DFT results

Crystal	Symmetry	Functional	Result
Hf2N2Se	P-3m1	PBEsol on HSE06 bands+SOC	mean mobility of electrons over crystal directions at 300 K 142.2 cm2/V·s; μ_e,ab (300 K) 164.7 cm2/V·s; μ_n (∥ c, T = 300 K) 97.05 cm2/V·s; hole mobility at 300 K averaged over x, y and z 84.44 cm2/V·s; 300 K ab-plane hole mobility μ_h 107.9 cm2/V·s; μ_h along c at 300 K 37.51 cm2/V·s
YBaSb	P4/nmm, no. 129	GGA-PBEsol	incompressibility 31 GPa